First-principles data

Formula	Case	Theory	Remark	H(TS) − H(separated reactants) at 298 K on the singlet (S = 0) surface [kJ mol⁻¹]
the gas-phase protolysis Al(CH3)ClF + HF → AlClF2 + CH4	-	CCSD(T)//ωB97X-D3(BJ)	the same calculation in ωB97M-V missed its lab check on activation energies	-16.7
bimolecular gas-phase exchange SiF₄ + TiCl₄ → SiClF₃ + TiCl₃F	-	CCSD(T)//ωB97X-D3(BJ)	not checked against measurements; its basis overbinds saddles with such heavy atoms, so the barrier is probably too low	103.5
homogeneous gas-phase protolytic reaction between Hf(CH₃O)₄ and HI producing Hf(CH₃O)₃I and CH₃OH	-	r2SCAN-D4//ωB97X-D3(BJ)	the same calculation in ωB97M-V missed its lab check on activation energies	-21.0
gas-phase protolytic ligand exchange between TaBr₅ and HN(CH₃)₂ forming Ta(N(CH₃)₂)Br₄ and HBr	-	PBE0-D3(BJ)//ωB97X-D3(BJ)	the same calculation in ωB97M-V missed its lab check on activation energies; part of the path wasn't followed, so the barrier may be higher	26.8
gas-phase protolysis Pt(CH3)2(cod) + CH3CH(CH3)OH → Pt(CH3CH(CH3)O)(CH3)(cod) + CH4	cod: 1,5-cyclooctadiene	ωB97M-V//ωB97X-D3(BJ)	this method missed its lab check on activation energies	119.6
bimolecular gas-phase exchange SiH₃OCH₃ + BH₃ → SiH₄ + BH₂OCH₃	-	CCSD(T)//ωB97X-D3(BJ)	not checked against measurements	-1.3
gas-phase protolysis Rh(cod)Cp + HBr → Rh(cod)Br + CpH	cod: 1,5-cyclooctadiene	PW6B95-D3(BJ)//ωB97X-D3(BJ)	the same calculation in ωB97M-V missed its lab check on activation energies; the saddle lies below the separated products	51.2
the gas-phase protolysis SiCl4 + PH3 → PH2SiCl3 + HCl	-	PW6B95-D3(BJ)//ωB97X-D3(BJ)	the same calculation in ωB97M-V missed its lab check on activation energies	168.5